{"formula": "reactant-side complex (gas-phase oxidative addition, Ni(PF₃)₃ + SiH₂Cl₂ → Ni(SiH₂Cl)Cl(PF₃)₃)", "case": "singlet spin state", "xc": "PBE0-D3(BJ)//ωB97X-D3(BJ)", "remark": "not checked against measurements", "enthalpy at 298 K relative to the separated reactants [kJ/mol]": -74.4}
{"formula": "intermediate of the gas-phase reaction MoOCl4 + Si(OSiH3)3 → MoCl4 + Si(O)(OSiH3)3", "case": "doublet, with both the old and the new bonds; second reactant: a molecular model of an E′ centre, which is a threefold Si with an unpaired electron; surface modeled: silica", "xc": "PW6B95-D3(BJ)//ωB97X-D3(BJ)", "remark": "not checked against measurements", "enthalpy at 298 K relative to the separated reactants [kJ/mol]": -355.0}
{"formula": "the reactant complex of the gas-phase ligand exchange SiH2Cl2 + AlCl3 → SiHCl3 + AlHCl2", "case": "singlet", "xc": "PW6B95-D3(BJ)//ωB97X-D3(BJ)", "remark": "not checked against measurements", "enthalpy at 298 K relative to the separated reactants [kJ/mol]": -45.8}
{"formula": "an intermediate of the gas-phase ligand exchange Hf(N(CH3)2)4 + AlH3 → HfH(N(CH3)2)3 + AlH2(N(CH3)2)", "case": "singlet, with both the old and the new bonds", "xc": "PBE0-D3(BJ)//ωB97X-D3(BJ)", "remark": "not checked against measurements", "enthalpy at 298 K relative to the separated reactants [kJ/mol]": -167.1}
{"formula": "the reactant complex of the gas-phase ligand exchange Ir(CH2CHCH2)(CO)3 + AlCl3 → IrCl(CO)3 + Al(CH2CHCH2)Cl2", "case": "singlet", "xc": "r2SCAN-D4//ωB97X-D3(BJ)", "remark": "not checked against measurements", "enthalpy at 298 K relative to the separated reactants [kJ/mol]": -87.1}
{"formula": "the reactant complex of the gas-phase oxidative addition RhCl(CO) + CH3OH → RhH(CH3O)Cl(CO)", "case": "triplet", "xc": "r2SCAN-D4//ωB97X-D3(BJ)", "remark": "not checked against measurements", "enthalpy at 298 K relative to the separated reactants [kJ/mol]": -73.0}
{"formula": "reactant complex of the gas-phase oxidative addition Rh(MeCp) + H2O → RhH(MeCp)(OH)", "case": "S = 1", "xc": "PW6B95-D3(BJ)//ωB97X-D3(BJ)", "remark": "not checked against measurements", "enthalpy at 298 K relative to the separated reactants [kJ/mol]": -51.3}
{"formula": "the reactant complex of the gas-phase reaction CoCp(CO) + SiH3OH → CoH(OSiH3)Cp(CO)", "case": "triplet; second reactant: a molecular model of a lone silanol, in its smallest model; surface modeled: silica", "xc": "ωB97M-V//ωB97X-D3(BJ)", "remark": "not checked against measurements", "enthalpy at 298 K relative to the separated reactants [kJ/mol]": -30.2}
{"formula": "the reactant complex of the gas-phase oxygen transfer Ir(EtCp) + N2O → IrO(EtCp) + N2", "case": "triplet", "xc": "PW6B95-D3(BJ)//ωB97X-D3(BJ)", "remark": "not checked against measurements; strong spin-orbit coupling is left out", "enthalpy at 298 K relative to the separated reactants [kJ/mol]": -132.0}
{"formula": "reactant complex (RC) for C₆H₅NH₂ + Si(OCH₃)(OSiH₃)₃ → Si(OH)(OSiH₃)₃ + C₆H₅NHCH₃ in the gas phase", "case": "singlet; second reactant: a molecular model of a methoxy group; surface modeled: silica", "xc": "PBE0-D3(BJ)//ωB97X-D3(BJ)", "remark": "not checked against measurements", "enthalpy at 298 K relative to the separated reactants [kJ/mol]": -31.9}
{"formula": "IrHF₅···AlH₂F product complex formed by gas-phase ligand exchange between IrF₆ and AlH₃", "case": "quartet state", "xc": "PBE0-D3(BJ)//ωB97X-D3(BJ)", "remark": "not checked against measurements; a structure keeps a stray imaginary mode; strong spin-orbit coupling is left out", "enthalpy at 298 K relative to the separated reactants [kJ/mol]": -469.9}
{"formula": "reactant-side complex (gas-phase oxidative addition, RhCl(PF₃)₂ + NH₃ → RhH(NH₂)Cl(PF₃)₂)", "case": "singlet spin state", "xc": "PW6B95-D3(BJ)//ωB97X-D3(BJ)", "remark": "not checked against measurements", "enthalpy at 298 K relative to the separated reactants [kJ/mol]": -143.8}